Computed values

[r²SCAN+D3(BJ)] Nb2CO2 in R-3m: crystallographic density Dx = 6.428 g cm⁻³, average distance from each atom to its closest neighbor = 2.107 angstrom, unit cell dimension a = 3.121 angstrom, lattice parameter c = 21.11 angstrom, ⟨dNN⟩ (O site, 3-fold coordination) = 2.085 angstrom
[r²SCAN+rVV10] SnMoSSe3 in Pm: crystallographic density Dx = 5.719 g cm⁻³, average distance from each atom to its closest neighbor = 2.515 angstrom, unit cell dimension a = 5.870 angstrom, cell length b = 3.555 angstrom, lattice parameter c = 6.735 angstrom, β (conventional cell) = 92.19 °
[r2SCAN meta-GGA] Ti2MnCoSb2 in R3m (remark: doubtful): crystallographic density Dx = 6.964 g cm⁻³, average distance from each atom to its closest neighbor = 2.552 angstrom, unit cell dimension a = 4.238 angstrom, lattice parameter c = 20.84 angstrom, ⟨dNN⟩ (Mn site, 8-fold coordination) = 2.631 angstrom
[r2SCAN meta-GGA] Mg2AgAuSe4 in Cmmm: crystallographic density Dx = 5.906 g cm⁻³, average distance from each atom to its closest neighbor = 2.502 angstrom, unit cell dimension a = 7.024 angstrom, cell length b = 13.95 angstrom, lattice parameter c = 3.842 angstrom, mean first-shell distance ⟨R⟩ for the Se site = 2.646 angstrom